DFT results

When Mg3(AsO4)2 in P21/c is calculated with HSE, the volume is 13.3 Å³/atom.
We ran HSEsol on Cu11MgHg6Sn5BTe24 in P1 and found that its formation energy is -0.25 eV/atom.
We ran optB86b-vdW on the (001) surface of LaGeBi2 in Pmma and found that its surface energy is 0.25 J/m2.
When Al8Sn5N8 in P3m1 is calculated with r²SCAN, the formation energy is -1.17 eV/atom.
When Ba2Sc4Os2SnGe in P4/nmm is calculated with GGA-PBEsol, the density is 6.99 g/cm³, the energy above competing phases is -1 meV/atom and the states at Fermi level is 0.13 per eV per atom.
When GdSc22AlTe12S24 in Pm is calculated with r²SCAN+rVV10, the volume is 24.9 Å³/atom.
We ran r²SCAN on Li3Hf2ZrIr3Si3 in P3m1 and found that its magnetic moment is 0.00 μB/atom.
We ran r²SCAN+rVV10 on Rh7Ga2As3 in R-3m and found that its density is 10.19 g/cm³, its energy above competing phases is 101 meV/atom, its cohesive energy is 5.16 eV/atom and its states at Fermi level is 0.35 per eV per atom.
When LaIn3Te6 in P4/ncc is calculated with r²SCAN+rVV10, the volume is 35.8 Å³/atom.
When BiInF8 in Cmmm is calculated with HSE06+D3, the magnetic moment is 0.00 μB/atom.
When W3Mo5 in Pmm2 is calculated with r²SCAN, the formation energy is 0.00 eV/atom.
We ran r²SCAN on a TaNb4S4(20-1) slab in Pm and found that its surface energy is 1.25 J/m2.